Calculated properties

vdW-DF-C09 gives CoCu5 [P4/mmm] (remark: doubtful: it includes the strain energy of another functional's geometry) a formation energy of 0.1 eV per atom.
LDA gives K2PbSSe [P21/m] (remark: doubtful: it includes the strain energy of another functional's geometry) a formation energy of -0.9 eV per atom.
OFR2 gives TaW2C2 [Immm] a formation energy of -0.2 eV per atom.
r²SCAN predicts that Pb3Si5 [Pmm2] has a formation energy of 0.3 eV per atom.
PBEsol predicts that HgSnSe [P3m1] has a formation energy of -0.2 eV per atom.
r²SCAN predicts that Sr3LaO4 [C2/m] has a formation energy of -3.0 eV per atom.
MACE-MPA-0 (machine-learned potential) predicts that SrPbTi2O6 [Pmm2] has a formation energy of -2.9 eV per atom.
PBEsol predicts that ordered Cd0.25Zn0.75O [R3m] has a formation energy of -1.3 eV per atom.
PET-MAD-S 1.6+D3(BJ) (machine-learned potential) gives In3GaAl2As6 [P3m1] a formation energy of -0.4 eV per atom.
In experiments on Cs2Te (Pnma), the formation enthalpy is -361.42 kJ/mol (solution calorimetry). PBEsol gives Cs2Te [Fm-3m] a formation energy of -1.0 eV per atom.
PBEsol gives ordered Mg0.2Cd0.8S0.4Se0.6 [R3m] a formation energy of -0.7 eV per atom.
PET-OMat-S (machine-learned potential) gives SrIr5 [P6/mmm] a formation energy of 0.0 eV per atom.
r2SCAN+rVV10 gives BiSb3S4Te2 [Cm] (remark: doubtful: it includes the strain energy of another functional's geometry) a formation energy of -0.3 eV per atom.
TM predicts that TaRuPtPd [Pmmm] has a formation energy of -0.5 eV per atom.
r2SCAN+rVV10 gives Zr3Se4Te2 [P-3m1] a formation energy of -1.4 eV per atom.
PET-OMat-S (machine-learned potential) gives ordered Ta1.5Nb0.5WCu [Pmm2] a formation energy of 0.0 eV per atom.
PET-OMat-S (machine-learned potential) predicts that ordered BeZnS1.75Se0.25 [P3m1] has a formation energy of -0.9 eV per atom.
r²SCAN gives BaPbZnO2Br2 [Cm] a formation energy of -1.9 eV per atom.
LDA gives MgAs2 [P21/m] (remark: doubtful: it includes the strain energy of another functional's geometry) a formation energy of -0.2 eV per atom.
SevenNet-0 (machine-learned potential) gives KAgAl2S4 [I-42m] a formation energy of -0.9 eV per atom.
LDA gives PbSn5S6 [C2/m] (remark: doubtful: it includes the strain energy of another functional's geometry) a formation energy of -0.5 eV per atom.
SevenNet-0 (machine-learned potential) predicts that La2Ni8PtSi [Immm] has a formation energy of -0.5 eV per atom.
RPA@r2SCAN predicts that BaAgSn [P-6m2] (remark: doubtful: it includes the strain energy of another functional's geometry) has a formation energy of -0.5 eV per atom.
RPA@r2SCAN predicts that chalcopyrite ZnSiN2 has a formation energy of -0.9 eV per atom.
LDA gives ordered Mg0.25Cd0.25Zn0.5Se [Pmm2] (remark: doubtful: it includes the strain energy of another functional's geometry) a formation energy of -0.8 eV per atom.
r2SCAN+rVV10+SOC predicts that CaTlInBr4 [Cm] has a formation energy of -1.6 eV per atom.
HSE06 gives Zr2ZnGa3 [R-3m] (remark: doubtful: it includes the strain energy of another functional's geometry) a formation energy of -0.6 eV per atom.
PBEsol predicts that Li6AsBi [P-6m2] has a formation energy of -0.6 eV per atom.
HSE06 gives Y2TiInN [P4/mmm] (remark: doubtful: it includes the strain energy of another functional's geometry) a formation energy of -1.1 eV per atom.
r2SCAN+SOC gives V5Ir [Cmmm] a formation energy of -0.4 eV per atom.
PBEsol gives ordered Zr0.5Ti0.5Si [Pmn21] a formation energy of -0.9 eV per atom.
PBEsol gives KMg2Cd2Sb3 [R-3m] a formation energy of -0.3 eV per atom.